r2SCAN molecular dynamics predicts that the recoil ejection of H from the surface of amorphous SiO2 with 1.4 free OH per nm² (kick along the outward normal to the H atom, which has 1 H-O bond to the surface and is outermost, 1.45 nm² cell at 0 K, one trajectory after a recoil of 7.391 eV) (remark: a learned potential made the glass) has an instantaneous restoring force experienced by H at time 1.45 fs of 3.31 eV/Å, an instantaneous restoring force experienced by H at time 3.06 fs of 5.24 eV/Å, an instantaneous restoring force experienced by H at time 5.01 fs of 4.61 eV/Å, an instantaneous restoring force experienced by H at time 8.22 fs of 1.54 eV/Å and an instantaneous restoring force experienced by H at time 13.77 fs of 0.17 eV/Å.